Q: What does a mean-field microkinetic model on r2SCAN+rVV10//rev-vdW-DF2 (worse than guessing on published processes) give for thermal ALD of Ni on Ni(111) from NiCp2, then H2O2 (doses: 10 Pa for 2 s then 100 Pa for 10 s, with 5 s purges) (remark: this model missed its lab check; the model has no sink for the precursor's carbon, so any that stays limits growth; no sign that the precursor is stable)?
A: The upper bound of the ALD temperature window, 50–400 °C scan is 400 °C.

Task: estimate the result of a mean-field microkinetic model on r2SCAN+rVV10//rev-vdW-DF2 (worse than guessing on published processes) for ABC-type thermal ALD of Ir on Ir(100) (A = Ir(C2H4)2Cp, B = O₃, C = H₂) (doses: 10 Pa for 2 s then 100 Pa for 10 s then 100 Pa for 10 s, with 5 s purges) (remark: this model missed its lab check; the model has no sink for the precursor's carbon, so any that stays limits growth; no sign that the precursor is stable).
Answer: upper bound of the ALD temperature window, 50–400 °C scan 400 °C

Task: estimate the result of a mean-field microkinetic model on rev-vdW-DF2 (worse than guessing on published processes) for thermal rhodium ALD on Rh(100) with CpRh(η4-butadiene) pulsed first and O₃ second (doses: 10 Pa for 2 s then 100 Pa for 10 s, with 5 s purges) (remark: this model missed its lab check; the precursor already loosens a ligand as it lands; the model has no sink for the precursor's carbon, so any that stays limits growth; no sign that the precursor is stable; saturation is unsure, as dense layers rebuild the surface; the precursor may go on decomposing, so the real window may end far lower; the film may be impure).
Answer: upper bound of the ALD temperature window, 50–400 °C scan 400 °C

Task: estimate the result of a mean-field microkinetic model on rev-vdW-DF2 (worse than guessing on published processes) for thermal ALD of Ru on Ru(10-11) from Ru(Me-amd)2(CO)2, then H2O (doses: 10 Pa for 2 s then 100 Pa for 10 s, with 5 s purges, Me-amd: N,N'-dimethylacetamidinate) (remark: this model missed its lab check; the precursor already loosens a ligand as it lands; the model has no sink for the precursor's carbon, so any that stays limits growth; no sign that the precursor is stable; rests on which adsorbates are assumed to crowd each other; the precursor may go on decomposing, so the real window may end far lower; the film may be impure).
Answer: upper bound of the ALD temperature window, 50–400 °C scan 400 °C